[r2SCAN+rVV10] bare m-HfO2(-111) surface, Cl atom (in Cl3Zr; bonded to Zr, and to Hf of the surface; one of 2 alike) of the adsorbed product of the step ZrCl4 → ZrCl3* + Cl*, θ = 0.76 nm⁻² (remark: the product may have lower forms): bond length d(Cl-Zr) = 2.46 Å, d(Cl–Hf_surf) = 2.97 Å, height z (z = 0 at the top heavy atom of the adsorbate-free surface) = 1.4 Å